Simulation summary

Calculations on Sr$_2$CuTaO$_6$ (#87) with r2SCAN+U yield a heat of formation of -2.7 eV atom⁻¹.